Crystal  Symmetry  System  Theory  Remark  Result
LaS$_2$  Pnma  (1 0 0) face, 12.1 Å thick layer  LDA  -  ionization potential (IP) 4.3 eV
CaTaGe  P4/nmm  neutral Ta monovacancy, supercell size: 24 atoms  r2SCAN+SOC  -  average DOS within approximately ±0.4 eV of the Fermi level 0.642 states/eV per atom
Hf3Fe2Ni  P4/mmm  Pd substituting for Ni, 1 in 4  SevenNet-l3i5 (machine-learned potential)  -  substitution energy -0.3 eV
RhPt$_3$  P4/mmm  at a (001) biaxial strain of +2.4%  r2SCAN-L  -  average DOS within approximately ±0.4 eV of the Fermi level 1.600 states/eV per atom
Al$_2$S$_2$Se  C2/m  -  HSE06+D3  -  volume per atom 21 Å³/atom
Ta5GaSi2  Fmmm  Sn substituting for Ga, 1 in 4  HSEsol  -  average DOS within approximately ±0.4 eV of the Fermi level 0.235 states/eV per atom
Ca$_5$GaGe$_2$  I4/mcm  Si on the Ga site, site fraction 1/4  r2SCAN+SOC  doubtful: it includes the strain energy of another functional's geometry  substitution energy -0.3 eV
Nb$_2$Rh$_2$InSb  I-42d  -  PBEsol  doubtful: the gap is so narrow that the bands may be inverted  average electron effective mass 0.20 m_0